formula	space group	case	theory	result
GaMgNi2	P4/mmm	-	DFT-r2SCAN	a-axis lattice constant 2.928 Å; length of lattice vector c 5.986 Å; D_calc 6.839 g cm⁻³; avg. NN distance r_NN 2.509 Å
SrLaAu2P2	P-3m1	-3.6% uniaxial strain along [11-20], other dimensions held	r²SCAN-L	mean density of states in a window of roughly ±0.2 eV centred on E_F 0.352 states/eV per atom
B2CPt2Sr	I4/mmm	-	PET-OMat-S (machine-learned potential)	average volume per atom 13.6 Å^3/atom
HfN4NbZr2	Pmm2	-	RPA@r²SCAN	ΔE_f -1.61 eV/atom